DFT results

Formula & Space group & Case & Method & Result \\
\hline
ordered Mg0.25Cd0.75Se & P-43m, no. 215 & temperature: 300, mass of: Cd, mass: 200.6 & Boltzmann equation in r2SCAN+rVV10, with Cd's mass set to 200.6 & share of the lattice thermal conductivity that is tunnelling between modes at 300 K by the Boltzmann equation in r2SCAN, with one element's mass changed 3.00 %; share of the heat-carrying phonons' scattering that is by four-phonon collisions at 300 K by the Boltzmann equation in r2SCAN, with one element's mass changed 32.0 %; free path beyond which half of the heat is carried at 300 K by the Boltzmann equation in r2SCAN, with one element's mass changed 112.8 nm; lattice thermal conductivity along a at 300 K by the Boltzmann equation in r2SCAN, with one element's mass changed 4.01 W/(m K); lattice thermal conductivity along b at 300 K by the Boltzmann equation in r2SCAN, with one element's mass changed 4.01 W/(m K); lattice thermal conductivity along c at 300 K by the Boltzmann equation in r2SCAN, with one element's mass changed 4.01 W/(m K) \\
Mg2HgSeS2 & Cmc21 & temperature: 300, mass of: Hg, mass: 112.4 & Boltzmann equation in r2SCAN+rVV10, with Hg's mass set to 112.4 & mean lattice thermal conductivity at 300 K by the Boltzmann equation in r2SCAN, with one element's mass changed 2.17 W/(m K); lattice thermal conductivity in its best direction at 300 K by the Boltzmann equation in r2SCAN, with one element's mass changed 2.77 W/(m K); lattice thermal conductivity in its worst direction at 300 K by the Boltzmann equation in r2SCAN, with one element's mass changed 1.65 W/(m K); ratio of the best direction's lattice thermal conductivity to the worst's at 300 K by the Boltzmann equation in r2SCAN, with one element's mass changed 1.68; mean lattice thermal conductivity with one isotope of each element at 300 K by the Boltzmann equation in r2SCAN, with one element's mass changed 2.20 W/(m K); mean width of the phonons, as a share of their frequency, at 300 K by the Boltzmann equation in r2SCAN, with one element's mass changed 2.67 % \\